DFT results

We ran r²SCAN on tetragonal Pt2CuSi6 (No. 139) and found that its formation energy is -0.2 eV/atom. We ran vdW-DF-cx on orthorhombic BiBr2F (No. 71) and found that its magnetic moment is 0.0 μB/atom.